Simulation summary

SrPb₃Te₄ (Pm3̄m) was studied in DFT-LDA (remark: doubtful: it includes the strain energy of another functional's geometry), where its energy of mixing from SrTe and PbTe in the Fm-3m structure equals 16.06 meV/atom.